r2SCAN+rVV10 predicts that an unsupported (100) nanosheet comprising 8 cationic layers of t-ZrO₂ (P42/nmc) (indexed on a 3.6 × 3.6 × 5.2 Å cell, with 3 × (O added as a peroxide) on each face per 37 Å² cell) (remark: not checked against measurements; it may have no barrier to the lower form; only metastable) has an average bond length in cation layer 1 from the surface (averaged over both surfaces) of 2.160 Å, an average bond length in cation layer 2 from the surface (averaged over both surfaces) of 2.176 Å, an average bond length in cation layer 3 from the surface (averaged over both surfaces) of 2.160 Å and an average bond length in cation layer 4 from the surface (averaged over both surfaces) of 2.163 Å.